hybrid DFT (HSE06) run on P21/c ZrO2 with 12.5% of the cations replaced by Bi, charge-balanced by O vacancies at 3.12% site concentration, σ = 0, single SQS configuration, Zr28Bi4O62 (remark: not checked against measurements) finished: calculated band gap (counting any defect levels) = 3.69 eV
DFT (PBEsol) run on zinc and titanium co-doped AlN, rocksalt phase, at 12.5% and 12.5% of the cation sites, respectively, σ = 0, single SQS configuration, Al36Zn6Ti6N48 (remark: the same calculation in HSE06 missed its lab check) finished: calculated band gap (counting any defect levels) = 0.79 eV
r2SCAN+rVV10 run on tetragonal (P42/nmc) Hf0.5Zr0.5O2 with Y on 12.5% of the cation sites and compensating vacancies on 3.12% of the O sites, clamped to the polar phase's (001) plane at -2% biaxial strain, in its own lowest orientation, one quasi-random Hf14Zr14Y4O62 cell (remark: not checked against measurements) finished: calculated band gap (counting any defect levels) = 4.38 eV
HSE06 on r2SCAN+rVV10 geometries run on tetragonal (P42/nmc) HfO2 with Gd on 12.5% of the cation sites and Nb on 12.5% of the cation sites, stress-free, one quasi-random Hf24Gd4Nb4O64 cell (remark: not checked against measurements; 4f levels left out) finished: calculated band gap (counting any defect levels) = 4.77 eV